{"formula": "gaseous Pd(OH)(dmap)⁻", "case": "anion of: (1-dimethylamino-2-propoxo)(hydroxo)palladium", "xc": "ωB97M-V//ωB97X-D3(BJ)", "ground state multiplicity M": 2}
{"formula": "gaseous Co(SiCl3)(acac)", "case": "acac: acetylacetonate", "xc": "ωB97M-V//ωB97X-D3(BJ)", "multiplicity of the most stable spin state": 4}
{"formula": "gaseous MoH2(EtCp)(SiH3)", "xc": "ωB97M-V//ωB97X-D3(BJ)", "multiplicity of the most stable spin state": 3}
{"formula": "gaseous Ni(CH3CH2O)Cp", "xc": "ωB97M-V//ωB97X-D3(BJ)", "multiplicity of the most stable spin state": 3}